Simulation summary

Q: What does r²SCAN give for Cs3Tl(SO4)2 (P-3m1)?
A: The 5p-projected electron count per Cs site in the occupied bands is 5.9, the DOS-weighted average of E − E_VBM over occupied Cs 5p states is -6.28 eV, the 6s-projected electron count per Tl site in the occupied bands is 1.9, the DOS-weighted average of E − E_VBM over occupied Tl 6s states is -2.48 eV, the 6p-projected electron count per Tl site in the occupied bands is 0.5 and the DOS-weighted average of E − E_VBM over occupied Tl 6p states is -5.15 eV.

Task: estimate the r²SCAN result for LaPd10Cu2 (Fmmm).
Answer: interband imaginary permittivity ε″ at 0.5 eV 89, interband imaginary permittivity ε″ at 0.75 eV 57, interband imaginary permittivity ε″ at 1 eV 38, interband imaginary permittivity ε″ at 1.25 eV 30, interband imaginary permittivity ε″ at 1.5 eV 26 and interband imaginary permittivity ε″ at 2 eV 20

Task: estimate the r2SCAN+rVV10 result for NaTlZrCl6 (P-31c).
Answer: 6s-projected electron count per Tl site in the occupied bands 2.0, DOS-weighted average of E − E_VBM over occupied Tl 6s states -2.85 eV, 6p-projected electron count per Tl site in the occupied bands 0.7, 4d-projected electron count per Zr site in the occupied bands 2.4, 3p-projected electron count per Cl site in the occupied bands 5.5 and DOS-weighted average of E − E_VBM over occupied Cl 3p states -2.11 eV

Task: estimate the r²SCAN result for Sc3Ge5 (Fdd2).
Answer: density of states at the Fermi energy 0.34 per eV per atom

Task: estimate the HSE06 result for KSrFeCmO6 (F-43m).
Answer: theoretical E_g^dir 0.69 eV

Q: What does r2SCAN+U give for Ba5V5O14 (P1)?
A: The average Bader charge of Ba is 1.59 e, the average Bader charge of V is 2.02 e and the average Bader charge of O is -1.29 e.

Task: estimate the r²SCAN result for AgMg2WO6 (P21/c).
Answer: theoretical E_g^dir 0.65 eV and theoretical energy gap including spin-orbit interaction 0.56 eV

Task: estimate the r2SCAN shifted to the HSE06 gap result for cesium sodium hexacyanocobaltate(III) (P21/c).
Answer: direct absorption onset at α = 1 μm⁻¹ 6.95 eV, theoretical absorption edge offset above E_g 0.08 eV, direct absorption onset at α = 10 μm⁻¹ 7.69 eV, direct-transition absorption coefficient α(589 nm) 0.00 per μm and η_max of an ideal 0.5 μm thick solar cell (direct transitions only) 0.0 %

Q: What does r²SCAN give for LiYO2 (Pnma)?
A: The 4d-projected electron count per Y site in the occupied bands is 1.2, the DOS-weighted average of E − E_VBM over occupied Y 4d states is -1.81 eV, the 2p-projected electron count per O site in the occupied bands is 5.1 and the DOS-weighted average of E − E_VBM over occupied O 2p states is -1.21 eV.

Q: What does HSE06 give for BaHg2ZnF8 (P2/m)?
A: The theoretical band-gap energy is 3.65 eV.

Task: estimate the r2SCAN+rVV10 result for GaSBr (Pmn21).
Answer: theoretical band-gap energy 2.60 eV

Task: estimate the r²SCAN result for NbNiRhZn (I-4m2).
Answer: density of states at the Fermi energy 0.33 per eV per atom

Q: What does r²SCAN give for La3Ni2Ir7 (R-3m)?
A: The theoretical band-gap energy is 0.00 eV.

Q: What does r²SCAN give for VAg3Au12 (P4/mmm)?
A: The minimum Au–Au interatomic distance is 2.86 Å, the V–Au nearest-neighbor distance is 2.86 Å and the Ag–Au nearest-neighbor distance is 2.91 Å.

Q: What does HSE06 give for LiBaF4 (P-1)?
A: The theoretical band-gap energy is 3.23 eV.

Q: What does HSE06 give for Mn15O28 (P-1)?
A: The maximum absolute site-projected moment within Mn spheres is 3.55 μ_B.